Calculated properties

1. hydroxylated monoclinic HfO2(-111), with 2.3 terminal OH and 2.3 bridging OH per nm², surface Hf atom (bonded to 6 O, and to P of the adsorbate; 1.8 Å below the adsorbate-free surface's top heavy atom) beside intact adsorbed PH3, coverage 0.76 per nm²: HSE06 ΔSCF on r2SCAN+rVV10 geometries (remark: its lab check passed, but had no case like this; its calibration, in a metal, may not carry over; less sure for a transition metal in a compound) EB(Hf 4f7/2) (adsorbate-free surface E_vac = 0, calibrated to one experimental line) 21.40 eV